Simulation summary

Calculations on a neutral Pt vacancy (VPt) in Pt₃In (space group P6₃/mmc) (24-atom cell, In-rich) with PBEsol yield a ΔE_f of 0.53 eV. With optPBE-vdW, we obtain for a neutral Li interstitial defect (Liᵢ) in double perovskite Ba₂MoNiO₆ (space group Fm3̄m) (40-atom cell, from the pure elements) (remark: not the ground state; doubtful: it includes the strain energy of another functional's geometry) a ΔE_f of 0.66 eV. Calculations on a neutral Ta vacancy (VTa) (next to 3 S and 3 Se) in Ta₂Mo₂S₃Se₅ (space group P3m1) (36-atom cell, from the pure elements) with optB88-vdW (remark: doubtful: it includes the strain energy of another functional's geometry) yield a ΔE_f of 3.80 eV. Calculations on a neutral S vacancy (VS) (site 2 of 5) in Hf₄S₅Se₂Te (space group Cm) (24-atom cell, from the pure elements) with r²SCAN+rVV10 yield a ΔE_f of 4.79 eV. With r²SCAN+SOC, we obtain for a neutral Mg vacancy (site 2 of 3) in Ba2Mg4Sn3Bi (space group P-4m2) (30-atom cell, from the pure elements) (remark: doubtful: it includes the strain energy of another functional's geometry) a ΔE_f of 1.84 eV. Calculations on a neutral Ag vacancy (VAg) in AgCu₅P (space group P4/mmm) (28-atom cell, from the pure elements) with PET-OMAD-S (machine-learned potential) yield a ΔE_f of 1.33 eV. Calculations on a neutral Ga vacancy (VGa) (site 2 of 3) in In₂Ga₃P₄As (space group Cm) (30-atom cell, from the pure elements) with r²SCAN+rVV10+SOC (remark: doubtful: it includes the strain energy of another functional's geometry) yield a ΔE_f of 4.67 eV. Calculations on a neutral Pb-on-Sn antisite (next to 1 Se and 5 Te) in Pb2SnSeTe2 (space group P1) (24-atom cell, from the pure elements) with PET-OMat-S (machine-learned potential) yield a ΔE_f of -0.23 eV. With LDA, we obtain for a neutral Cu vacancy (next to 12 Cu) in AgCu3 (space group P4/mmm) (32-atom cell, Cu-rich) (remark: doubtful: it includes the strain energy of another functional's geometry) a ΔE_f of 1.67 eV. Calculations on a neutral Pd vacancy (VPd) (4-fold site) in Y₂Pd₃AgAl₄ (space group P4̄m2) (30-atom cell, from the pure elements) with SevenNet-l3i5 (machine-learned potential) yield a ΔE_f of 2.17 eV. Calculations on a neutral Se-on-S antisite in Cd3S2Se (space group Immm) (30-atom cell, from the pure elements) with PBEsol yield a ΔE_f of 0.19 eV. With r²SCAN+SOC, we obtain for a neutral C vacancy (VC) (next to 6 Nb) in Hf₂TaNb₃C₆ (space group P3̄m1) (48-atom cell, from the pure elements) (remark: doubtful) a ΔE_f of 0.32 eV. Calculations on neutral Ge on the Pd site (GePd) in Pt₂PdGe (space group Fmmm) (32-atom cell, from the pure elements) with PET-MAD-S 1.6 (machine-learned potential) yield a ΔE_f of 1.16 eV. With r²SCAN+D3(BJ)-ATM, we obtain for neutral Zn on the Ag site (ZnAg) (site 2 of 4) in Ag₉Zn₂Al (space group P4/mmm) (24-atom cell, from the pure elements) (remark: doubtful) a ΔE_f of 0.10 eV. Calculations on a neutral Mo vacancy (site 6 of 7) in WMo7N4 (space group Pmm2) (24-atom cell, from the pure elements) with SevenNet-l3i5 (machine-learned potential) yield a ΔE_f of 1.25 eV. Calculations on neutral Mg on the Cd site (MgCd) in Mg₂CdZnTe₄ (space group R3m) (32-atom cell, from the pure elements) with HSE06 yield a ΔE_f of -0.89 eV. Calculations on a neutral Mo vacancy (VMo) (site 2 of 2) in TiMo₂Si₂C₅ (space group R3m) (40-atom cell, from the pure elements) with PET-OMat-S (machine-learned potential) yield a ΔE_f of 2.54 eV. Calculations on a neutral W vacancy (VW) (14-fold site) in WMoCr (space group P3m1) (36-atom cell, from the pure elements) with r²SCAN+rVV10 (remark: doubtful: it includes the strain energy of another functional's geometry) yield a ΔE_f of 4.01 eV. Calculations on neutral Pb on the Sn site (PbSn) in Pb₃SnSe₃Te (space group Amm2) (32-atom cell, from the pure elements) with HSE06 (remark: doubtful: it includes the strain energy of another functional's geometry) yield a ΔE_f of -0.42 eV. With r2SCAN, we obtain for neutral Cd on the Sr site (CdSr) in Rb₂SrCdAs₂ (space group P4̄m2) (24-atom cell, from the pure elements) a ΔE_f of 1.60 eV. With r²SCAN+D3(BJ)+SOC, we obtain for neutral Zn on the Mg site (ZnMg) (site 1 of 2) in Mg₂CdZn₅O₈ (space group P3m1) (48-atom cell, from the pure elements) (remark: doubtful: it includes the strain energy of another functional's geometry) a ΔE_f of 2.50 eV. Calculations on a neutral Ca vacancy (VCa) in SrCaTe₄ (space group P4/nbm) (24-atom cell, from the pure elements) with MS0 yield a ΔE_f of 4.25 eV. Calculations on neutral Au on the Cs site (AuCs) in CsAgAu₂Se₂ (space group C2/m) (36-atom cell, from the pure elements) with vdW-DF (remark: doubtful: it includes the strain energy of another functional's geometry) yield a ΔE_f of 4.37 eV. Calculations on neutral Nb on the Ti site (NbTi) in TiNb₂Pt (space group P4₂/mmc) (32-atom cell, from the pure elements) with PET-OMat-S (machine-learned potential) yield a ΔE_f of 0.21 eV. With SOGGA11, we obtain for a neutral Ba vacancy (VBa) in Ba₂In₇Al (space group P4̄m2) (30-atom cell, from the pure elements) (remark: doubtful: it includes the strain energy of another functional's geometry) a ΔE_f of 3.04 eV. With r²SCAN+D3(BJ), we obtain for neutral Si on the Zn site (SiZn) in ZnSiN₂ (space group R3m) (28-atom cell, from the pure elements) a ΔE_f of -0.70 eV. Calculations on a neutral Pd-on-Pt antisite in MgPtPdAg (space group Pmmm) (32-atom cell, from the pure elements) with r²SCAN+D3(BJ) yield a ΔE_f of 0.10 eV. Calculations on a neutral O interstitial in BaH2O7Br2 (space group C2/c) (24-atom cell, from the pure elements) with SevenNet-0 (machine-learned potential) (remark: doubtful) yield a ΔE_f of 1.05 eV. With PBEsol, we obtain for a neutral Ti vacancy (VTi) in Hf₂TiCN₂ (space group P3̄m1) (24-atom cell, from the pure elements) a ΔE_f of 3.91 eV. With PET-OMat-S (machine-learned potential), we obtain for a neutral Ba vacancy (VBa) in BaFeNiP₂ (space group C2) (30-atom cell, from the pure elements) a ΔE_f of 2.45 eV. With LDA, we obtain for neutral interstitial Al (Alᵢ) in In₂GaAlP₄ (space group Pc) (32-atom cell, from the pure elements) (remark: doubtful: it includes the strain energy of another functional's geometry) a ΔE_f of 2.47 eV. Calculations on a neutral As-on-Ga antisite (site 4 of 4) in In3Ga4P6As (space group Cm) (28-atom cell, from the pure elements) with N12 (remark: doubtful: it includes the strain energy of another functional's geometry) yield a ΔE_f of 2.21 eV.